Computed values

Calculations on 8H-SiC [P63mc] (+0.75% biaxial strain in the (0001) plane) with PBE yield a lattice constant a of 3.123 Å, a unit cell dimension c of 20.25 Å, a ρ_calc of 3.114 g/cc, a mean nearest-neighbour (NN) spacing of 1.903 Å, a minimum distance from C to its nearest neighbors of 1.902 Å and a longest C–X distance (X = first-shell neighbor) of 1.911 Å. Experimentally, unstrained SiC (4-layer polytype, P63mc) has a density of 3.2 g/cm³ (ceramic, sintered, mixed 4H/6H, powder with 1.69 wt% O). Experimentally, unstrained SiC (8H, P63mc) has a = 3.079, c = 20.147 Å.

Calculations on trigonal Te [P3121] (+3% biaxial strain in the (0001) plane, other dimensions held) with PBE+D3(BJ) yield a lowest zone-center optical phonon frequency (negative if imaginary) of 79.08 cm-1.

Calculations on LaScBr4Cl2 [Pm] (-0.75% uniaxial strain along [001]) with PET-OMat-S+D3(BJ) (machine-learned potential) yield a mean atomic volume of 29 Å^3/atom.

With PBEsol, we obtain for CoPtPdNi [Pm] (+1% biaxial strain in the (001) plane) a lattice constant a of 5.374 Å, a unit-cell parameter b of 2.686 Å, a unit cell dimension c of 7.615 Å, a ρ_calc of 13.53 g/cc, a mean nearest-neighbour (NN) spacing of 2.588 Å and a minimum distance from Ni to its nearest neighbors of 2.580 Å.

With MACE-MPA-0 (machine-learned potential), we obtain for RhIr3O8 [Cmmm] a lowest zone-center optical phonon frequency (negative if imaginary) of 122.7 cm-1.

Calculations on Ni11Ge2Te4 [P4mm] (at 2 GPa) with rVV10 yield a DOS near EF (about ±0.4 eV) of 0.710 states/eV per atom.

Calculations on AlWCAs [P3m1] with PBEsol yield a DOS near EF (about ±0.2 eV) of 0.534 states/eV per atom, an average Fermi velocity of 6.569 10⁵ m/s, a ħω_p (directional average) of 6.608 eV, an ωp (basal plane) of 5.047 eV, a c-axis unscreened plasma energy of 8.948 eV and a ⟨ρλ⟩ (orientational average) of 8.309 10⁻¹⁶ Ω m².

With CHGNet 0.3.0 (machine-learned potential), we obtain for spherocobaltite (cobalt(II) carbonate) (-1.5% uniaxial strain along [0001]) (remark: without LO-TO splitting) a highest phonon wavenumber at q = 0 (without LO–TO splitting) of 1086 cm-1.